Simulation summary

An O atom (bonded to 4 In; 3.55 Å from the defect) at an O vacancy holding two H (charge 0; as two H on metals; the missing O was bonded to 2 In and 2 Zn; nearest metals Zn at 2.1 Å, In at 2.3 Å, In at 2.5 Å, In at 3.0 Å and Zn at 3.3 Å) in amorphous In-Zn-O with In:Zn = 2:1 was studied in HSE06 on r2SCAN geometries (remark: such values missed their lab check; a learned potential made the glass; includes a lasting rearrangement of the glass; the sign means little, as η is near 1), where its quadrupole coupling C_Q of ¹⁷O equals 1.22 MHz. An O atom (bonded to 3 Ga; 3.66 Å from the defect) at interstitial H (charge -1; as a hydroxyl; nearest metals Ga at 2.4 Å, Ga at 2.5 Å, In at 2.6 Å, Ga at 3.0 Å and Ga at 3.1 Å) in amorphous In-Ga-O with In:Ga = 1:5 was studied in HSE06 on r2SCAN geometries (remark: such values missed their lab check; a learned potential made the glass; metals trap two of the electrons, and in HSE06 such forms are almost never as stable as charge +1), where its quadrupole coupling C_Q of ¹⁷O equals 5.57 MHz. Within HSE06 on r2SCAN geometries, an O atom (bonded to 1 In and 2 Ga; 3.99 Å from the defect) at interstitial H (charge +1; as a hydroxyl; nearest metals Ga at 2.3 Å, Zn at 2.4 Å, Zn at 2.4 Å, Ga at 2.7 Å and Ga at 3.0 Å) in a-In–Ga–Zn–O with cation ratio In:Ga:Zn = 1:4:1 (remark: such values missed their lab check; a learned potential made the glass) is found to have a quadrupole coupling C_Q of ¹⁷O of 5.76 MHz. An O atom (bonded to 3 Ga; to 2 Ga and 2 Zn without the defect; 1.74 Å from the defect) at an O vacancy (charge +2; the missing O was bonded to 3 Ga; nearest metals Ga at 2.0 Å, Ga at 2.5 Å, Ga at 3.1 Å, Ga at 3.5 Å and Ga at 3.5 Å) in amorphous Ga-Zn-O with Ga:Zn = 2:1 was studied in HSE06 on r2SCAN geometries (remark: such values missed their lab check; a learned potential made the glass), where its quadrupole coupling C_Q of ¹⁷O equals 5.36 MHz. An O atom (bonded to 2 In and 2 Ga; 3.97 Å from the defect) at interstitial H (charge -1; as H on metal; nearest metals Zn at 1.7 Å, Zn at 2.0 Å, In at 2.4 Å, In at 2.8 Å and Ga at 3.6 Å) in amorphous In-Ga-Zn oxide (In:Ga:Zn = 2:3:1) was studied in LAK on r2SCAN geometries (remark: such values missed their lab check; a learned potential made the glass; usually not the lowest form at this charge; includes a lasting rearrangement of the glass), where its quadrupole coupling C_Q of ¹⁷O equals 3.84 MHz. Within r2SCAN, an O atom (bonded to 2 Ga and 1 Zn; 3.15 Å from the defect) at an O vacancy holding one H (charge -1; as H on metal; the missing O was bonded to 3 In; nearest metals In at 2.1 Å, In at 2.6 Å, In at 2.6 Å, Ga at 2.6 Å and Ga at 3.1 Å) in amorphous In-Ga-Zn oxide (In:Ga:Zn = 2:1:3) (remark: such values missed their lab check; a learned potential made the glass; the structure isn't a minimum in HSE06; it may ionize in a larger cell; metals trap two of the electrons, and in HSE06 such forms are almost never as stable as charge +1) is found to have a quadrupole coupling C_Q of ¹⁷O of 4.72 MHz and a field-gradient asymmetry η of 0.27.